First-principles data

We ran PBEsol on neutral Cu_i in AmOCl in P4/nmm, tetragonal (24-atom supercell) (remark: doubtful) and found that its mean density of states in a window of roughly ±0.4 eV centred on EF is 1.319 states/eV per atom and its spin polarisation of the electronic states near the Fermi level is 100 %. We ran LDA on neutral Zn_Mo in Mo2Zn9Al3 in P-3m1, trigonal (42-atom supercell) (remark: doubtful: the average over energy may be far from the value at the Fermi level itself, and can even change the other way) and found that its mean density of states in a window of roughly ±0.4 eV centred on EF is 0.269 states/eV per atom. We ran HISS on P_S in Y3InS in Cmcm, orthorhombic (1/6 substitution) and found that its mean density of states in a window of roughly ±0.4 eV centred on EF is 0.564 states/eV per atom. When neutral V_Sr (16-fold site) in SrZnGa in Imm2, orthorhombic (24-atom supercell) is calculated with HISS, the mean density of states in a window of roughly ±0.4 eV centred on EF is 0.297 states/eV per atom.